First-principles data

compound & symmetry & case & theory & theoretical band gap [eV] \\
\hline
YGe2NbO8 & I-4 & +1% uniaxial strain parallel to [100] & PBEsol & 2.83 \\
Hg3Zn5Te8 & P3m1 & - & RPBE & 0.27 \\